First-principles data

1. Ba2Ca3Ag2 [C2/m, #12]: PET-MAD-S 1.6 (machine-learned potential) (remark: doubtful: it relaxed to a cell whose proportions differ from the given one's by over 8%) volume 37.8 Å³ per atom
2. Ni7GaP2 [I4/mmm, #139], (100)-oriented surface, t_film = 3.6 Å: PBEsol density of states within about 0.2 eV of the Fermi level 0.940 states/eV per atom
3. Zr5TiN6 [C2/m, #12], substitutional hafnium impurity at the zirconium site (Hf_Zr) (site 1 of 3), 1 in every 15 substituted: mBEEF (remark: doubtful: it includes the strain energy of another functional's geometry) substitution energy 0.01 eV
4. HgZnSSe [Pm], (010) surface, 6.0 Å film: PBEsol electron affinity 4.22 eV